Computed values

At the DFT-LDA level, a neutral N_{i} center in ordered Sc0.5In0.5N (space group #15) (supercell size: 32 atoms) shows a calculated widest gap in the density of states around EF of 0.781 eV and a calculated HOMO-LUMO gap of 0.000 eV.